Computed values

L12 MnPt3 in Pm-3m
functional: DFT-PBE
crystallographic density Dx: 17.56 g/cm3
formation energy with respect to competing phases: -49 meV atom⁻¹
E_coh: 5.47 eV per atom
N(EF): 0.78 per eV per atom

ZnBeSe2 in P63mc
functional: DFT-r2SCAN
crystallographic density Dx: 4.83 g/cm3
formation energy with respect to competing phases: 47 meV atom⁻¹
E_coh: 3.43 eV per atom

Ni4Sb2O9 in Cc
functional: r2SCAN+U
crystallographic density Dx: 6.48 g/cm3
formation energy with respect to competing phases: 37 meV atom⁻¹

Sb2O5 in C2/c
functional: DFT-PBE
crystallographic density Dx: 6.34 g/cm3
formation energy with respect to competing phases: -62 meV atom⁻¹
E_coh: 4.19 eV per atom
experiment: density = 6.7 g/cm³, cohesive energy = 4.2 eV per atom

CsNa2Au3S3 in Pmma
functional: r2SCAN+rVV10
crystallographic density Dx: 6.15 g/cm3
E_coh: 3.41 eV per atom

BaAlF5 in P2_1/m
functional: DFT-r2SCAN
crystallographic density Dx: 4.40 g/cm3
E_coh: 5.47 eV per atom
experiment: BaAlF5 (α, orthorhombic, P212121): density = 4.53 g/cm³ (powder)

SbS2ClF6 in Cm
functional: rev-vdW-DF2
crystallographic density Dx: 2.78 g/cm3
formation energy with respect to competing phases: 131 meV atom⁻¹

CsFeMo2O8 in P-3
functional: r2SCAN+U
crystallographic density Dx: 3.83 g/cm3
formation energy with respect to competing phases: -16 meV atom⁻¹